At the PBEsol on HSE06 geometries level, N(O)-Ti(Hf) in m-hafnium dioxide (charge 0, spin 1/2, on the O site with 3 Hf at a mean 2.08 Å, about C1 symmetry, nucleus: Hf with 6 O at 2.04 to 2.24 Å and 1 N at 2.16 Å, 2.16 Å from the atom with the most spin) (remark: hardly checked against measurements for such a metal; this charge is never the stable one; the isotropic part lacks core polarization) shows an isotropic component of the ¹⁷⁷Hf hyperfine tensor of -15.1 MHz and a ¹⁷⁷Hf anisotropic hyperfine parameter b (A∥ = a + 2b) of 1.08 MHz.